{"formula": "Ga3As2PO12", "sg": "C2", "xc": "SCAN", "remark": "doubtful: it includes the strain energy of another functional's geometry", "energy of mixing from GaPO4 and GaAsO4 in the P3121 structure [meV/atom]": 1.104}
{"formula": "Ga₃AsP₂O₁₂", "sg": "C2, no. 5", "xc": "HSE06 hybrid DFT", "remark": "doubtful: it includes the strain energy of another functional's geometry", "energy of mixing from GaPO4 and GaAsO4 in the P3121 structure [meV/atom]": 1.103}